First-principles data

Formula & Symmetry & Functional & Lowest optical phonon frequency at Γ (imaginary shown as negative) [cm-1] \\
\hline
MnFe$_2$Co & P4mm, #99 & GGA-PBE & 192.1 \\
Hf$_4$PtS$_8$Se$_2$ & Cm, #8 & PET-MAD-S 1.6+D3(BJ) (machine-learned potential) & 40.00 \\
NiAgIn$_4$ & I422, #97 & GGA-PBE & 52.13 \\
Na$_3$Ag$_2$F$_5$ & Immm, #71 & GGA-PBE & 58.86 \\
NbW2Mo3 & Amm2 & MACE-MPA-0 (machine-learned potential) & 119.0 \\
Au3AgIn & P3m1 & GGA-PBE & 48.27 \\
Pt3Ag2 & C2/m & PET-MAD-S 1.6 (machine-learned potential) & 79.31 \\
Zn5S4Se & Cm & PET-OMAD-S (machine-learned potential) & 64.69 \\
WAlN2 & P3m1 & SevenNet-0 (machine-learned potential) & 103.0 \\
ZnSnO$_3$ & C2/m, #12 & GGA-PBEsol & 72.08 \\
PdNiGeSi & Pmc2$_1$, #26 & PET-OMat-S (machine-learned potential) & 96.57 \\
MnFePtGa & F-43m & GGA-PBE & 158.7 \\